Calculated properties

With r²SCAN, we obtain for Na6MnO4 [P63mc] a magnetic moment of 0.0 μ_B/atom.
Calculations on LiMnFeO<sub>4</sub> [Imma] with PBE yield a magnetic moment of 0.3 μ_B/atom.